zinc-blende GaAs, N_As–Hᵢ, trigonal C_3v center, charge q = 0 / RPBE at r2SCAN's lattice / bond length r(H–N) at the defect centre (64-site cell, one-point Brillouin-zone sampling) 1.050 angstrom